First-principles data

Σ9 (111)/(-1-15)[1-10] asymmetric tilt grain boundary in CsCl-type RuAl by r2SCAN meta-GGA (remark: not checked against measurements) → grain boundary energy 1.789 J/m², excess volume per area 0.25 Å
asymmetric 46.4° grain boundary (12 -11 5)/(16 -3 -5) (Σ29) in fcc Cu by r2SCAN meta-GGA (remark: not checked against measurements) → grain boundary energy 0.91 J/m²
(0 0 1)/(7̄ 7 2) asymmetric [110] tilt boundary with a misorientation of 78.6° in CsCl-structured NiAl by DFT (PBEsol) (remark: not checked against measurements) → grain boundary energy 1.09 J/m²
asymmetric 33° GB in hcp Ru with (1̄ 4̄ 5 14) of one grain parallel to (1̄ 5̄ 6 13) of the other by DFT (PBEsol) (remark: not checked against measurements) → grain boundary energy 2.39 J/m²
Σ9 (110) twist grain boundary in fcc Ir by r2SCAN meta-GGA (remark: this method missed its lab check) → grain boundary energy 2.028 J/m², excess volume per area 0.38 Å
the asymmetric 27.8° grain boundary (2 -8 7)/(-10 4 1) (Σ13) in bcc Mo by DFT (PBEsol) (remark: not checked against measurements) → grain boundary energy 2.1 J/m²
the Σ3 (112)[1-10] symmetric tilt grain boundary in rock-salt TiN by RPBE (remark: not checked against measurements) → grain boundary energy 2.096 J/m²
Σ19 (116)[1-10] symmetric tilt grain boundary in rock-salt MgO by r2SCAN meta-GGA (remark: not checked against measurements) → grain boundary energy 2.280 J/m², excess volume per area 1.16 Å
Σ37 (610)[001] symmetric tilt grain boundary in bcc W by r2SCAN meta-GGA (remark: this method missed its lab check) → grain boundary energy 2.403 J/m², excess volume per area 0.24 Å
Σ9 (110) twist grain boundary in fcc Rh by r2SCAN meta-GGA (remark: this method missed its lab check) → grain boundary energy 1.677 J/m², excess volume per area 0.33 Å
Σ27 (115)[1-10] symmetric tilt grain boundary in rock-salt TiC by r2SCAN meta-GGA (remark: not checked against measurements) → grain boundary energy 1.878 J/m², excess volume per area 0.41 Å
the (22-45)[1-100] symmetric tilt grain boundary in hcp Hf by DFT (PBEsol) (remark: the same calculation in r2SCAN missed its lab check; may depend on the cell's size; the boundary is a wide layer) → grain boundary energy 0.867 J/m²
WC(213̄2) twin GB (WC prototype) by RPBE (remark: not checked against measurements) → grain boundary energy 3.371 J/m²
(101̄4)[12̄10] symmetric tilt grain boundary in hcp Re by DFT (PBEsol) (remark: the same calculation in r2SCAN missed its lab check) → grain boundary energy 1.498 J/m²
Σ3 (110)/(114)[11̄0] asymmetric tilt grain boundary in fcc Al by RPBE (remark: the same calculation in r2SCAN missed its lab check) → grain boundary energy 0.265 J/m²
Nb (bcc) Σ57[11̄0](558) STGB by RPBE (remark: the same calculation in r2SCAN missed its lab check; may depend on the cell's size) → grain boundary energy 0.783 J/m²
Σ83 (735)[11-2] symmetric tilt grain boundary in diamond-cubic C by DFT (PBEsol) (remark: not checked against measurements) → grain boundary energy 4.341 J/m²
asymmetric 40.5° grain boundary (5 -14 3)/(-5 -13 6) (Σ23) in fcc Au by r2SCAN meta-GGA (remark: not checked against measurements; sensitive to the k-points) → grain boundary energy 0.43 J/m²
the Σ13 (320)[001] symmetric tilt grain boundary in fluorite CoSi2 by DFT (PBEsol) (remark: not checked against measurements; may include another fault beside the boundary; a lower structure may exist; may depend on the cell's size) → grain boundary energy 0.995 J/m²
(411) twin boundary in MoSi₂ with the C11b structure by RPBE (remark: not checked against measurements) → grain boundary energy 1.783 J/m²
asymmetric 61.9° grain boundary (1 -5 5)/(-7 -1 1) (Σ17) in fluorite NiSi2 by r2SCAN meta-GGA (remark: not checked against measurements) → grain boundary energy 0.85 J/m²
fcc Ag Σ59(71̄3)/[112̄] symmetric tilt boundary by DFT (PBEsol) (remark: the same calculation in r2SCAN missed its lab check) → grain boundary energy 0.701 J/m²
Σ9 (111)/(-1-15)[1-10] asymmetric tilt grain boundary in bcc Ta by RPBE (remark: the same calculation in r2SCAN missed its lab check; may depend on the cell's size) → grain boundary energy 1.293 J/m²
(112̄6)[11̄00] symmetric tilt grain boundary in hcp Os by DFT (PBEsol) (remark: the same calculation in r2SCAN missed its lab check) → grain boundary energy 2.503 J/m²
CsCl-type RhAl with a Σ33 (441)[11̄0] symmetric tilt grain boundary by DFT (PBEsol) (remark: not checked against measurements) → grain boundary energy 1.581 J/m²
Σ9 (221)[1-10] symmetric tilt grain boundary in rock-salt TaC by r2SCAN meta-GGA (remark: not checked against measurements) → grain boundary energy 2.394 J/m², excess volume per area 0.29 Å
Σ15 (5-12)[11-2] symmetric tilt grain boundary in bcc Fe by RPBE (remark: the same calculation in r2SCAN missed its lab check) → grain boundary energy 1.581 J/m²